First-principles data

MACE-MPA-0 (machine-learned potential) run on sodium aluminum tungstate (P-3m1) (remark: without LO-TO splitting) finished: highest optical phonon frequency at Γ = 972 1/cm
GGA-PBEsol run on Ti4Co3 intermetallic (R-3) (remark: without LO-TO splitting) finished: highest optical phonon frequency at Γ = 306 1/cm
SevenNet-l3i5 (machine-learned potential) run on Ru2RhNi2Al5 intermetallic (R-3m) (remark: without LO-TO splitting) finished: highest optical phonon frequency at Γ = 348 1/cm
GGA-PBEsol run on Zn2Al2N2SO (Pm) (remark: without LO-TO splitting) finished: highest optical phonon frequency at Γ = 744 1/cm
GGA-PBEsol run on Mo2NiCuAl4 intermetallic (Amm2) (remark: without LO-TO splitting) finished: highest optical phonon frequency at Γ = 407 1/cm
HSE run on ZrCdAl2 (P4/mmm) (remark: without LO-TO splitting) finished: highest optical phonon frequency at Γ = 296 1/cm
GGA-PBEsol run on rubidium gold selenide (RbAuSe) (Cmcm), +2% isotropic strain within the (001) plane (remark: without LO-TO splitting) finished: highest optical phonon frequency at Γ = 236 1/cm
r2SCAN+D3(BJ)-ATM run on C8H7BrSe2 (P-1) (remark: without LO-TO splitting) finished: highest optical phonon frequency at Γ = 3233 1/cm
DFT-LDA run on Ti5Rh4Al intermetallic (P4/mmm) (remark: without LO-TO splitting) finished: highest optical phonon frequency at Γ = 335 1/cm
r²SCAN run on La2N3 (P-3m1) (remark: without LO-TO splitting) finished: highest optical phonon frequency at Γ = 368 1/cm
GGA-PBEsol run on KTlHg2Sb2 (P-3m1) (remark: without LO-TO splitting) finished: highest optical phonon frequency at Γ = 137 1/cm
EAM (force field) run on TaCoNi2 (I4/mmm) (remark: without LO-TO splitting) finished: highest optical phonon frequency at Γ = 289 1/cm
HSE run on SrGaSiH (P3m1), +2.4% isotropic strain within the (10-10) plane (remark: without LO-TO splitting) finished: highest optical phonon frequency at Γ = 1121 1/cm
r²SCAN run on Zn3PdGa2Al3 intermetallic (P-62m) (remark: without LO-TO splitting) finished: highest optical phonon frequency at Γ = 280 1/cm
HSE run on yttrium indium titanium oxide (YInTi2O7) (Imma) (remark: without LO-TO splitting) finished: highest optical phonon frequency at Γ = 821 1/cm
PET-OMat-S (machine-learned potential) run on KZn4Bi3 intermetallic (P4/mmm) (remark: without LO-TO splitting) finished: highest optical phonon frequency at Γ = 145 1/cm